DFT results

## polar orthorhombic (Pca21) ZrO2 with Al on 12.5% of the cation sites, Ti on 6.25% of the cation sites and compensating vacancies on 3.12% of the O sites, stress-free, one quasi-random Zr26Al4Ti2O62 cell, single domain, axis 1 the long one and 3 along the polarization as counted from fluorite
DFT-PBEsol results
remark: not checked against measurements
piezoelectric constant e33: -1.89 C/m2
piezoelectric constant e31: -1.48 C/m2
piezoelectric constant e32: -1.19 C/m2
piezoelectric constant e15: -0.29 C/m2
piezoelectric constant e24: 0.40 C/m2

## wurtzite AlN with 8.33% B and 8.33% Lu on the cation sublattice, no applied stress, one SQS realization with cell contents Al₄₀B₄Lu₄N₄₈, uniformly poled (one domain)
hybrid DFT (HSE06) results
remark: not checked against measurements
piezoelectric constant e33: 1.62 C/m2
piezoelectric constant e31: -0.53 C/m2
piezoelectric constant e15: -0.30 C/m2
clamped-film piezoelectric coefficient e31,f: -1.12 C/m2

## polar orthorhombic (Pca21) Hf₀.₅Zr₀.₅O₂ with Mg on 3.12% of the cation sites and compensating vacancies on 1.56% of the O sites, (111) film, -3% biaxial strain, Zr₁₆Hf₁₅MgO₆₃ SQS cell, single domain, axis 1 = long axis, axis 3 ∥ P (fluorite reference)
DFT (LDA) results
remark: not checked against measurements
piezoelectric constant e33: -2.52 C/m2
piezoelectric constant e31: -0.66 C/m2
piezoelectric constant e32: -1.84 C/m2
piezoelectric constant e15: -0.07 C/m2
piezoelectric constant e24: 0.84 C/m2

## wurtzite Al₀.₇₅Sc₀.₂₅N with 12.5% In on the cation sublattice, no applied stress, one SQS realization with cell contents Al₃₀Sc₁₂In₆N₄₈, uniformly poled (one domain)
hybrid DFT (HSE06) results
remark: not checked against measurements
piezoelectric constant e33: 2.01 C/m2
piezoelectric constant e31: -0.67 C/m2
piezoelectric constant e15: -0.30 C/m2
clamped-film piezoelectric coefficient e31,f: -1.68 C/m2

## wurtzite GaN with 8.33% B on the cation sublattice, (0001) film, -1% epitaxial strain, one Ga₄₄B₄N₄₈ SQS supercell, single-domain state
DFT-PBEsol results
remark: not checked against measurements
piezoelectric constant e33: 0.47 C/m2
piezoelectric constant e31: -0.50 C/m2
piezoelectric constant e15: -0.32 C/m2
clamped-film piezoelectric coefficient e31,f: -0.61 C/m2

## polar orthorhombic (Pca21) ZrO2 with Y on 12.5% of the cation sites and compensating vacancies on 3.12% of the O sites, with the dopants filling adjacent cation planes in turn, normal to the polar phase's a axis, stress-free, Zr28Y4O62 cell, single domain, axis 1 the long one and 3 along the polarization as counted from fluorite
DFT-PBEsol results
remark: not checked against measurements; the polar phase is strongly distorted
piezoelectric constant e33: -0.69 C/m2
piezoelectric constant e31: -0.36 C/m2
piezoelectric constant e32: -0.93 C/m2
piezoelectric constant e15: 0.06 C/m2
piezoelectric constant e24: 1.07 C/m2

## polar orthorhombic (Pca21) ZrO₂ with Ca on 3.12% of the cation sites and compensating vacancies on 1.56% of the O sites, (001) film, 0% biaxial strain, Zr₃₁CaO₆₃ SQS cell, single domain, axis 1 = long axis, axis 3 ∥ P (fluorite reference)
DFT-PBEsol results
remark: not checked against measurements
piezoelectric constant e33: -1.38 C/m2
piezoelectric constant e31: -1.24 C/m2
piezoelectric constant e32: -1.73 C/m2
piezoelectric constant e15: -0.21 C/m2
piezoelectric constant e24: 0.73 C/m2

## wurtzite Al0.75Sc0.25N with Zn on 2.08% of the cation sites and Hf on 2.08% of the cation sites, stress-free, one quasi-random Al34Sc12HfZnN48 cell, single domain
DFT (r2SCAN) results
remark: not checked against measurements
piezoelectric constant e33: 2.15 C/m2
piezoelectric constant e31: -0.67 C/m2
piezoelectric constant e15: -0.27 C/m2
clamped-film piezoelectric coefficient e31,f: -1.78 C/m2

## wurtzite AlN with Gd on 8.33% of the cation sites, (0001) film at +3% biaxial strain, one quasi-random Al44Gd4N48 cell, single domain
r2SCAN+rVV10 results
remark: not checked against measurements
piezoelectric constant e33: 2.25 C/m2
piezoelectric constant e31: -0.48 C/m2
piezoelectric constant e15: -0.14 C/m2
clamped-film piezoelectric coefficient e31,f: -1.39 C/m2

## Zr-doped wurtzite AlN with Zr on 12.5% of cation sites and charge-compensating vacancies on 4.17% of cation sites, no applied stress, one SQS realization with cell contents Al₄₀Zr₆N₄₈, uniformly poled (one domain)
hybrid DFT (HSE06) results
remark: not checked against measurements
piezoelectric constant e33: 2.36 C/m2
piezoelectric constant e31: -0.56 C/m2
piezoelectric constant e15: -0.26 C/m2
clamped-film piezoelectric coefficient e31,f: -1.57 C/m2

## wurtzite Al₀.₇₅Sc₀.₂₅N with 2.08% Lu on the cation sublattice, no applied stress, one SQS realization with cell contents Al₃₅Sc₁₂LuN₄₈, uniformly poled (one domain)
DFT-PBEsol results
remark: not checked against measurements
piezoelectric constant e33: 2.36 C/m2
piezoelectric constant e31: -0.73 C/m2
piezoelectric constant e15: -0.29 C/m2
clamped-film piezoelectric coefficient e31,f: -2.10 C/m2

## wurtzite AlN with 8.33% Mg and 8.33% Si on the cation sublattice, no applied stress, one SQS realization with cell contents Al₄₀Mg₄Si₄N₄₈, uniformly poled (one domain)
DFT (r2SCAN) results
remark: not checked against measurements
piezoelectric constant e33: 1.44 C/m2
piezoelectric constant e31: -0.57 C/m2
piezoelectric constant e15: -0.30 C/m2
clamped-film piezoelectric coefficient e31,f: -0.98 C/m2

## polar orthorhombic (Pca21) Hf0.5Zr0.5O2 with Sr on 3.12% of the cation sites and compensating vacancies on 1.56% of the O sites, (111) film at 0% biaxial strain, one quasi-random Zr16Hf15SrO63 cell, single domain, axis 1 the long one and 3 along the polarization as counted from fluorite
DFT-PBEsol results
remark: not checked against measurements
piezoelectric constant e33: -1.39 C/m2
piezoelectric constant e31: -1.37 C/m2
piezoelectric constant e32: -1.62 C/m2
piezoelectric constant e15: -0.23 C/m2
piezoelectric constant e24: 0.65 C/m2

## wurtzite Al₀.₆₇Sc₀.₃₃N with 16.7% Gd on the cation sublattice, no applied stress, one SQS realization with cell contents Al₂₄Sc₁₆Gd₈N₄₈, uniformly poled (one domain)
DFT (LDA) results
remark: not checked against measurements
piezoelectric constant e33: 3.05 C/m2
piezoelectric constant e31: -0.84 C/m2
piezoelectric constant e15: -0.28 C/m2
clamped-film piezoelectric coefficient e31,f: -3.34 C/m2

## wurtzite GaN with 16.7% In on the cation sublattice, (0001) film, +2% epitaxial strain, one Ga₄₀In₈N₄₈ SQS supercell, single-domain state
DFT-PBEsol results
remark: not checked against measurements
piezoelectric constant e33: 1.09 C/m2
piezoelectric constant e31: -0.27 C/m2
piezoelectric constant e15: -0.21 C/m2
clamped-film piezoelectric coefficient e31,f: -0.58 C/m2

## wurtzite GaN with 6.25% Mg and 2.08% W on the cation sublattice, no applied stress, one SQS realization with cell contents Ga₄₄Mg₃WN₄₈, uniformly poled (one domain)
r2SCAN+rVV10 results
remark: not checked against measurements
piezoelectric constant e33: 0.86 C/m2
piezoelectric constant e31: -0.45 C/m2
piezoelectric constant e15: -0.29 C/m2
clamped-film piezoelectric coefficient e31,f: -0.68 C/m2

## wurtzite Ga₀.₇₅Sc₀.₂₅N with 16.7% La on the cation sublattice, no applied stress, one SQS realization with cell contents Ga₂₈Sc₁₂La₈N₄₈, uniformly poled (one domain)
DFT-PBEsol results
remark: not checked against measurements
piezoelectric constant e33: 1.74 C/m2
piezoelectric constant e31: -0.59 C/m2
piezoelectric constant e15: -0.46 C/m2
clamped-film piezoelectric coefficient e31,f: -1.55 C/m2

## polar orthorhombic (Pca21) ZrO₂ with Gd on 12.5% of the cation sites and compensating vacancies on 3.12% of the O sites, (111) film, 0% biaxial strain, Zr₂₈Gd₄O₆₂ SQS cell, single domain, axis 1 = long axis, axis 3 ∥ P (fluorite reference)
DFT-PBEsol results
remark: not checked against measurements; a more distorted form of the stress-free polar phase is lower; functionals disagree widely
piezoelectric constant e33: -0.91 C/m2

## wurtzite Al₀.₇₅Sc₀.₂₅N with 4.17% In on the cation sublattice, no applied stress, one SQS realization with cell contents Al₃₄Sc₁₂In₂N₄₈, uniformly poled (one domain)
r2SCAN+rVV10 results
remark: not checked against measurements
piezoelectric constant e33: 2.12 C/m2
piezoelectric constant e31: -0.70 C/m2
piezoelectric constant e15: -0.29 C/m2
clamped-film piezoelectric coefficient e31,f: -1.76 C/m2

## wurtzite Al0.67Sc0.33N with B on 8.33% of the cation sites, (0001) film at 0% biaxial strain, one quasi-random Al28Sc16B4N48 cell, single domain
r2SCAN+rVV10 results
remark: not checked against measurements
piezoelectric constant e33: 2.14 C/m2
piezoelectric constant e31: -0.80 C/m2
piezoelectric constant e15: -0.26 C/m2
clamped-film piezoelectric coefficient e31,f: -2.17 C/m2

## polar orthorhombic (Pca21) ZrO₂ with Mg on 3.12% of the cation sites and compensating vacancies on 1.56% of the O sites, (111) film, +1% biaxial strain, Zr₃₁MgO₆₃ SQS cell, single domain, axis 1 = long axis, axis 3 ∥ P (fluorite reference)
DFT-PBEsol results
remark: not checked against measurements
piezoelectric constant e33: -1.28 C/m2
piezoelectric constant e31: -1.68 C/m2
piezoelectric constant e32: -1.75 C/m2
piezoelectric constant e15: -0.29 C/m2
piezoelectric constant e24: 0.77 C/m2

## wurtzite Al0.67Sc0.33N with Ga on 16.7% of the cation sites, (0001) film at +2% biaxial strain, one quasi-random Al24Sc16Ga8N48 cell, single domain
DFT-PBEsol results
remark: not checked against measurements
piezoelectric constant e33: 3.27 C/m2
piezoelectric constant e31: -0.69 C/m2
piezoelectric constant e15: -0.14 C/m2
clamped-film piezoelectric coefficient e31,f: -3.36 C/m2

## polar orthorhombic (Pca21) HfO₂ with Sr on 6.25% of the cation sites and compensating vacancies on 3.12% of the O sites, (001) film, +2% biaxial strain, Hf₃₀Sr₂O₆₂ SQS cell, single domain, axis 1 = long axis, axis 3 ∥ P (fluorite reference)
DFT (r2SCAN) results
remark: not checked against measurements
piezoelectric constant e33: -2.07 C/m2
piezoelectric constant e31: -3.48 C/m2
piezoelectric constant e32: -2.33 C/m2
piezoelectric constant e15: -0.97 C/m2
piezoelectric constant e24: 0.13 C/m2

## polar orthorhombic HfO₂ with Si substituting for 6.25% of the cations, (001) film, 0% biaxial strain, Hf₃₀Si₂O₆₄ SQS cell, single domain, axis 1 = long axis, axis 3 ∥ P (fluorite reference)
DFT (LDA) results
remark: not checked against measurements
piezoelectric constant e33: -1.78 C/m2
piezoelectric constant e31: -1.96 C/m2
piezoelectric constant e32: -1.58 C/m2
piezoelectric constant e15: -0.39 C/m2
piezoelectric constant e24: 0.91 C/m2

## Pca2₁ ZrO₂ with 3.12% Y on cation sites and 1.56% F on anion sites, stress-free, one Zr₃₁YO₆₃F SQS, monodomain, 1 = long axis, 3 = polarization direction with fluorite as the nonpolar reference
r2SCAN+rVV10 results
remark: not checked against measurements
piezoelectric constant e33: -1.61 C/m2
piezoelectric constant e31: -1.62 C/m2
piezoelectric constant e32: -1.86 C/m2
piezoelectric constant e15: -0.25 C/m2
piezoelectric constant e24: 0.72 C/m2

## wurtzite Al0.75Sc0.25N with Si on 6.25% of the cation sites and compensating vacancies on 2.08% of the cation sites, (0001) film at 0% biaxial strain, one quasi-random Al32Sc12Si3N48 cell, single domain
DFT (LDA) results
remark: not checked against measurements
piezoelectric constant e33: 2.48 C/m2
piezoelectric constant e31: -0.64 C/m2
piezoelectric constant e15: -0.30 C/m2
clamped-film piezoelectric coefficient e31,f: -2.02 C/m2

## polar orthorhombic (Pca21) ZrO2 with S on 6.25% of the anion sites, zero stress, Zr₃₂O₆₀S₄ supercell, single domain, axis 1 ∥ long axis, axis 3 ∥ P (fluorite reference)
DFT (r2SCAN) results
remark: not checked against measurements
piezoelectric constant e33: -1.60 C/m2
piezoelectric constant e31: -1.56 C/m2
piezoelectric constant e32: -2.32 C/m2
piezoelectric constant e15: -0.37 C/m2
piezoelectric constant e24: 0.52 C/m2

## polar orthorhombic (Pca21) Hf₀.₅Zr₀.₅O₂, (001) film, +2% biaxial strain, Hf₁₆Zr₁₆O₆₄ SQS cell, single domain, axis 1 = long axis, axis 3 ∥ P (fluorite reference)
DFT (r2SCAN) results
remark: not checked against measurements
piezoelectric constant e33: -2.11 C/m2
piezoelectric constant e31: -3.43 C/m2
piezoelectric constant e32: -2.07 C/m2
piezoelectric constant e15: -0.66 C/m2
piezoelectric constant e24: 0.47 C/m2

## wurtzite AlN with 8.33% Ca and 8.33% Hf on the cation sublattice, (0001) film, +1% epitaxial strain, one Al₄₀Ca₄Hf₄N₄₈ SQS supercell, single-domain state
DFT (LDA) results
remark: not checked against measurements
piezoelectric constant e33: 2.19 C/m2
piezoelectric constant e31: -0.67 C/m2
piezoelectric constant e15: -0.31 C/m2
clamped-film piezoelectric coefficient e31,f: -1.73 C/m2

## wurtzite AlN with 8.33% B on the cation sublattice, (0001) film, -3% epitaxial strain, one Al₄₄B₄N₄₈ SQS supercell, single-domain state
DFT (r2SCAN) results
remark: not checked against measurements
piezoelectric constant e33: 0.63 C/m2
piezoelectric constant e31: -0.71 C/m2
piezoelectric constant e15: -0.48 C/m2
clamped-film piezoelectric coefficient e31,f: -0.87 C/m2

## polar orthorhombic (Pca21) ZrO₂, (001)-oriented film, ε = +3% (biaxial), monodomain, x1 along the long cell axis, x3 along P referenced to fluorite
r2SCAN+rVV10 results
remark: not checked against measurements
piezoelectric constant e33: -2.57 C/m2
piezoelectric constant e31: -3.83 C/m2
piezoelectric constant e32: -2.47 C/m2
piezoelectric constant e15: -0.73 C/m2
piezoelectric constant e24: 0.44 C/m2

## polar orthorhombic (Pca21) HfO2 with Al on 6.25% of the cation sites and compensating vacancies on 1.56% of the O sites, with the dopants filling adjacent cation planes in turn, normal to the polar phase's c axis, stress-free, Hf30Al2O63 cell, single domain, axis 1 the long one and 3 along the polarization as counted from fluorite
DFT (LDA) results
remark: not checked against measurements
piezoelectric constant e33: -1.36 C/m2
piezoelectric constant e31: -1.45 C/m2
piezoelectric constant e32: -1.30 C/m2
piezoelectric constant e15: -0.17 C/m2
piezoelectric constant e24: 0.71 C/m2